Computed values

| formula | space group | case | method | result |
|---|---|---|---|---|
| V4Zr | I4/m | - | DFT (r2SCAN) | density 6.420 g/cm3; average nearest-neighbor distance 2.623 angstrom; unit cell dimension a 7.061 angstrom; c-axis lattice parameter 3.061 angstrom; ⟨d⟩ from the V site to its 14 NNs 2.882 angstrom |
| Cd4MgS3Te2 | Cm | - | DFT (r2SCAN) | density 4.791 g/cm3; average nearest-neighbor distance 2.574 angstrom; unit cell dimension a 14.36 angstrom; b 4.340 angstrom; c-axis lattice parameter 10.60 angstrom; β angle of the conventional unit cell 120.0 deg |
| rhombohedral TlPrS2 | R-3m | - | DFT-PBEsol | density 6.415 g/cm3; average nearest-neighbor distance 2.897 angstrom; unit cell dimension a 4.088 angstrom; c-axis lattice parameter 21.97 angstrom; ⟨d⟩ from the Tl site to its 6 NNs 3.201 angstrom |
| cubic VCu3 | Pm-3m | - | DFT (r2SCAN) | density 7.962 g/cm3; average nearest-neighbor distance 2.612 angstrom; unit cell dimension a 3.693 angstrom; ⟨d⟩ from the Cu site to its 12 NNs 2.612 angstrom |
| monoclinic CrMoPAs3 | Cm | - | DFT (r2SCAN) | density 7.256 g/cm3; average nearest-neighbor distance 2.444 angstrom; unit cell dimension a 8.809 angstrom; b 3.232 angstrom; c-axis lattice parameter 7.506 angstrom; β angle of the conventional unit cell 120.1 deg |
| orthorhombic TiSTe | Aem2 | - | r²SCAN+rVV10 | density 4.749 g/cm3; average nearest-neighbor distance 2.529 angstrom; unit cell dimension a 12.97 angstrom; b 3.602 angstrom; c-axis lattice parameter 6.215 angstrom; ⟨d⟩ from the Ti site to its 3 NNs 2.402 angstrom |
| hexagonal ZnAl2B6 | P6/mmm | P6/mmm order with 42% unlike pairs | DFT (r2SCAN) | density 3.938 g/cm3; average nearest-neighbor distance 1.954 angstrom; unit cell dimension a 5.216 angstrom; c-axis lattice parameter 6.593 angstrom |
| Na2ScInCl6 | R3 | R3 order with 50% unlike pairs | DFT-PBEsol | density 2.724 g/cm3; average nearest-neighbor distance 2.599 angstrom; unit cell dimension a 7.028 angstrom; c-axis lattice parameter 35.78 angstrom |
| orthorhombic In3AlN2Sb2 | Amm2 | - | DFT (r2SCAN) | density 5.925 g/cm3; average nearest-neighbor distance 2.304 angstrom; unit cell dimension a 9.119 angstrom; b 7.773 angstrom; c-axis lattice parameter 10.17 angstrom; ⟨d⟩ from the N site to its 4 NNs 2.260 angstrom |
| orthorhombic CaZrSe3 | Pnma | - | DFT (r2SCAN) | density 4.872 g/cm3; average nearest-neighbor distance 2.714 angstrom; unit cell dimension a 8.827 angstrom; b 3.885 angstrom; c-axis lattice parameter 14.64 angstrom; ⟨d⟩ from the Ca site to its 8 NNs 3.168 angstrom |
| monoclinic TeAsBr | P21/m | - | HSE06+D3 | density 5.259 g/cm3; average nearest-neighbor distance 2.755 angstrom; unit cell dimension a 6.658 angstrom; b 3.927 angstrom; c-axis lattice parameter 6.827 angstrom; β angle of the conventional unit cell 92.19 deg |
| trigonal Pb3TaTi2O9 | P-3m1 | - | DFT (r2SCAN) | density 9.113 g/cm3; average nearest-neighbor distance 2.140 angstrom; unit cell dimension a 5.631 angstrom; c-axis lattice parameter 6.916 angstrom; ⟨d⟩ from the Pb site to its 12 NNs 2.820 angstrom |